Q: What does DFT-r2SCAN give for Hf2CuZn in Fm-3m?
A: The elastic constant C11 is 164 GPa, the elastic constant C12 is 114 GPa and the elastic constant C44 is 67.3 GPa.